We ran DFT-PBEsol on the (001) surface of Co2Pt2Ni3 (I4/mmm) (12.2 Å film) and found that its work function φ is 5.7 eV.
We ran r²SCAN+SOC on a neutral Sr monovacancy (V_Sr) (14-fold site) in Sr5Al6 (P-6m2, no. 187) (33-atom cell) and found that its density of states within about 0.4 eV of the Fermi energy is 0.603 states/eV per atom.